First-principles data

rhombohedral FeCo4 in R-3m / r²SCAN / plasma frequency 7.32 eV / RMS Fermi velocity 5.67 ×10⁵ m/s / product of resistivity and mean free path 7.39 ×10⁻¹⁶ Ω m² / smallest intraband plasma frequency 7.25 eV / maximum plasma frequency 7.44 eV / ρ × λ (best axis) 6.93 ×10⁻¹⁶ Ω m²
orthorhombic Ca2CuAl2 in Immm / r²SCAN / plasma frequency 4.00 eV / RMS Fermi velocity 5.64 ×10⁵ m/s / product of resistivity and mean free path 18.5 ×10⁻¹⁶ Ω m² / smallest intraband plasma frequency 2.77 eV / maximum plasma frequency 4.55 eV / ρ × λ (best axis) 14.3 ×10⁻¹⁶ Ω m²
orthorhombic Rb7Au5H2 in Immm / r²SCAN / plasma frequency 2.02 eV / RMS Fermi velocity 4.16 ×10⁵ m/s / product of resistivity and mean free path 52.3 ×10⁻¹⁶ Ω m² / smallest intraband plasma frequency 1.17 eV / maximum plasma frequency 2.65 eV / ρ × λ (best axis) 30.9 ×10⁻¹⁶ Ω m²
Pd8Ag in I4/mmm / r²SCAN / plasma frequency 5.63 eV / RMS Fermi velocity 3.63 ×10⁵ m/s / product of resistivity and mean free path 7.36 ×10⁻¹⁶ Ω m² / spin polarisation of the current 11 %
orthorhombic Ba2InBi2 in Cmc21 / r2SCAN+rVV10 / plasma frequency 1.84 eV / RMS Fermi velocity 3.81 ×10⁵ m/s / product of resistivity and mean free path 58.9 ×10⁻¹⁶ Ω m² / smallest intraband plasma frequency 1.17 eV / maximum plasma frequency 2.21 eV / ρ × λ (best axis) 43.8 ×10⁻¹⁶ Ω m²
cubic VCrMnSi in F-43m / r²SCAN / plasma frequency 3.03 eV / RMS Fermi velocity 2.82 ×10⁵ m/s / product of resistivity and mean free path 15.8 ×10⁻¹⁶ Ω m² / spin polarisation of the current -100 %
tetragonal Y2AlGe2 in P4/mbm / r²SCAN / plasma frequency 3.18 eV / RMS Fermi velocity 4.49 ×10⁵ m/s / product of resistivity and mean free path 23.6 ×10⁻¹⁶ Ω m² / smallest intraband plasma frequency 2.96 eV / maximum plasma frequency 3.59 eV / ρ × λ (best axis) 19.5 ×10⁻¹⁶ Ω m²
tetragonal Sr4Au7Sn9 in P-4m2 / r²SCAN / plasma frequency 3.82 eV / RMS Fermi velocity 6.25 ×10⁵ m/s / product of resistivity and mean free path 22.9 ×10⁻¹⁶ Ω m² / smallest intraband plasma frequency 1.95 eV / maximum plasma frequency 4.47 eV / ρ × λ (best axis) 16.9 ×10⁻¹⁶ Ω m²
orthorhombic Sc4Ni13C4 in Cmmm / r²SCAN / plasma frequency 2.15 eV / RMS Fermi velocity 2.08 ×10⁵ m/s / product of resistivity and mean free path 24.0 ×10⁻¹⁶ Ω m² / smallest intraband plasma frequency 1.97 eV / maximum plasma frequency 2.34 eV / ρ × λ (best axis) 22.6 ×10⁻¹⁶ Ω m²
orthorhombic LaPdGa in Pnma / r²SCAN / plasma frequency 2.69 eV / RMS Fermi velocity 3.61 ×10⁵ m/s / product of resistivity and mean free path 28.0 ×10⁻¹⁶ Ω m² / smallest intraband plasma frequency 2.43 eV / maximum plasma frequency 2.93 eV / ρ × λ (best axis) 25.4 ×10⁻¹⁶ Ω m²
tetragonal YMg in P4/nmm / r²SCAN / plasma frequency 2.74 eV / RMS Fermi velocity 3.05 ×10⁵ m/s / product of resistivity and mean free path 23.0 ×10⁻¹⁶ Ω m² / smallest intraband plasma frequency 2.33 eV / maximum plasma frequency 2.92 eV / ρ × λ (best axis) 21.0 ×10⁻¹⁶ Ω m²
K3Ce3GeS8 in R-3m / r2SCAN+rVV10 / plasma frequency 0.16 eV / RMS Fermi velocity 0.15 ×10⁵ m/s / product of resistivity and mean free path 325 ×10⁻¹⁶ Ω m² / smallest intraband plasma frequency 0.02 eV / maximum plasma frequency 0.20 eV / ρ × λ (best axis) 219 ×10⁻¹⁶ Ω m²
tetragonal LaPd2Zn2 in I4/mmm / r²SCAN / plasma frequency 5.36 eV / RMS Fermi velocity 6.91 ×10⁵ m/s / product of resistivity and mean free path 12.3 ×10⁻¹⁶ Ω m² / smallest intraband plasma frequency 4.49 eV / maximum plasma frequency 5.75 eV / ρ × λ (best axis) 10.7 ×10⁻¹⁶ Ω m²
monoclinic Hf3Au2Al4 in C2/m / r²SCAN / plasma frequency 3.57 eV / RMS Fermi velocity 4.63 ×10⁵ m/s / product of resistivity and mean free path 19.1 ×10⁻¹⁶ Ω m² / smallest intraband plasma frequency 2.76 eV / maximum plasma frequency 4.62 eV / ρ × λ (best axis) 13.1 ×10⁻¹⁶ Ω m²
monoclinic Sc4IrSb in P21/m / r²SCAN / plasma frequency 2.01 eV / RMS Fermi velocity 2.06 ×10⁵ m/s / product of resistivity and mean free path 26.8 ×10⁻¹⁶ Ω m² / smallest intraband plasma frequency 1.55 eV / maximum plasma frequency 2.37 eV / ρ × λ (best axis) 18.9 ×10⁻¹⁶ Ω m²
ZrPd in Pmma / r²SCAN / plasma frequency 5.30 eV / RMS Fermi velocity 4.67 ×10⁵ m/s / product of resistivity and mean free path 8.71 ×10⁻¹⁶ Ω m² / smallest intraband plasma frequency 4.73 eV / maximum plasma frequency 6.17 eV / ρ × λ (best axis) 6.60 ×10⁻¹⁶ Ω m²